Computed values

Formula; Space group; Functional; Remark; Directionally averaged hole effective mass (harmonic mean) [m₀]
ordered AlAs0.25Sb0.75; Pmm2; OFR2; doubtful; 0.217